The (110) surface of LaCrAsO (P4/nmm) (ending in Cr (out of CrO) over LaAs and, on the other side, ending in O (out of CrO) over LaAs) was studied in r²SCAN, where its averaged surface energy E_surf equals 1.82 J/m^2 and its mean direction-averaged surface stress (tensile positive) equals -0.1 N/m.
The (001) surface of ZrRhSi (zirconium rhodium silicide) (Pnma) (Rh-terminated, with Si beneath) was studied in r²SCAN, where its half the trace of the surface stress tensor (tensile positive) equals 1.8 N/m.